Simulation summary

B3LYP-D4/C-PCM with no outer waters run on aqueous [Cd(H3SiO4)(OH)(H2O)4], distorted octahedral, singlet, ligand bound by 1 O, protonated at O ×3; ligand, in any protonation state: silicate finished: r(Cd–O_lig) = 2.301 Å, Cd–OOH distance = 2.190 Å, shortest Cd–OH2 bond length = 2.352 Å, longest Cd–water bond distance = 2.546 Å